Within r2SCAN, SiO2 [No. 136] (rutile-type structure, uniaxial tension along [110], other stresses relaxed) (remark: past the first instability in r2SCAN) is found to have a shortest Si–O bond length at peak stress among bonds present in the unstrained crystal of 1.71 Å and a length of the longest original Si–O bond at the stress maximum of 2.22 Å.